r²SCAN+rVV10 gives an unsupported (001) nanosheet comprising 6 cationic layers of m-ZrO₂ (P21/c) (bare 2×1 supercell of 54 Å² with 1 Ce substituting for Zr, dopants in the surface cation layer) (remark: not checked against measurements) an E_sol(Ce) per Ce, fluorite CeO₂ absorbed, monoclinic ZrO₂ expelled of -0.305 eV per Ce and a doping-induced change in the vacuum level difference (dopant-side surface minus opposite surface) of -0.53 eV.